First-principles data

| crystal | symmetry | case | method | remark | result |
|---|---|---|---|---|---|
| GaAlNBi | Pmn21, No. 31 | (010)-plane biaxial strain: +3.6%, cell clamped out of plane | r2SCAN+D3(BJ) | - | density of states within about 0.2 eV of the Fermi level 0.297 states/eV per atom; energy relative to the unstrained cell 25.85 meV/atom; mean in-plane stress, positive in tension 5.478 GPa |
| delta-Al3Ni2 | P-3m1, No. 164 | +2.25% shear deformation between [1-100] and [0001] | GGA-PBEsol | - | density of states within about 0.2 eV of the Fermi level 0.264 states/eV per atom; energy relative to the unstrained cell 1.937 meV/atom; shear stress 2.105 GPa |
| Mn2CrGeS6 | R3, No. 146 | ε_[0001] = +4.5%, uniaxial | SOGGA11 | - | density of states within about 0.2 eV of the Fermi level 0.490 states/eV per atom; spin polarisation near the Fermi level -85.05 %; largest spin moment on one atom 2.426 μB |
| LaRhPdSbAs | P4/nmm, No. 129 | (001)-plane biaxial strain: -4.5%, cell clamped out of plane | OFR2 | doubtful | density of states within about 0.2 eV of the Fermi level 0.376 states/eV per atom |
| PbMoF6 | R-3m, No. 166 | - | r²SCAN | - | density of states within about 0.2 eV of the Fermi level 0.918 states/eV per atom; spin polarisation near the Fermi level 100 %; largest spin moment on one atom 1.747 μB |
| In2RuAlO6 | R-3, No. 148 | fixed Bi2RuAlO6 cell | rSCAN | - | density of states within about 0.2 eV of the Fermi level 0.222 states/eV per atom; spin polarisation near the Fermi level -99.47 %; largest spin moment on one atom 0.863 μB |
| Ge6SiC | P3m1, No. 156 | - | GGA-PBEsol | - | density of states within about 0.2 eV of the Fermi level 0.098 states/eV per atom |
| Nb2MoRu4Ag | P4/mmm, No. 123 | (001) in-plane biaxial strain of -2% | GGA-PBEsol | - | density of states within about 0.2 eV of the Fermi level 0.870 states/eV per atom; energy relative to the unstrained cell 4.064 meV/atom; mean in-plane stress, positive in tension -1.643 GPa |
| Ru4Pd4Ni | I4/mmm, No. 139 | fixed Fe4Pd4Ni cell | GGA-PBEsol | - | density of states within about 0.2 eV of the Fermi level 1.331 states/eV per atom |
| BaLa4Y4 | I4/mmm, No. 139 | fixed BaEu4Y4 cell | r²SCAN | - | density of states within about 0.2 eV of the Fermi level 1.677 states/eV per atom; shear modulus (Hill average) 11.52 GPa; Young's modulus (Hill average) 29.48 GPa; elastic constant C11 37.91 GPa; elastic constant C12 6.29 GPa; elastic constant C13 21.12 GPa |
| TaNbWRu3 | P4mm, No. 99 | - | GGA-PBEsol | - | density of states within about 0.2 eV of the Fermi level 1.002 states/eV per atom |
| VPdCoNi | Pmmm | - | LDA | - | density of states within about 0.2 eV of the Fermi level 0.896 states/eV per atom; mean Fermi velocity 1.855 10⁵ m/s; shear modulus (Hill average) 130.2 GPa; Young's modulus (Hill average) 335.6 GPa; Poisson's ratio (Hill average) 0.289; longitudinal speed of sound in a polycrystal 6.632 km/s |
| Sc6In2ON | P4/mmm, No. 123 | - | LDA | - | density of states within about 0.2 eV of the Fermi level 0.569 states/eV per atom |
| BaCu2Ge | P63/mmc, No. 194 | - | HSE | - | density of states within about 0.2 eV of the Fermi level 0.268 states/eV per atom |
| Pt5FeZn4 | P4/mmm, No. 123 | - | LDA | - | density of states within about 0.2 eV of the Fermi level 0.378 states/eV per atom; spin polarisation near the Fermi level -34.43 %; largest spin moment on one atom 3.040 μB |
| Ti2Zr2O | P4/mmm, No. 123 | - | HSE | - | density of states within about 0.2 eV of the Fermi level 0.581 states/eV per atom |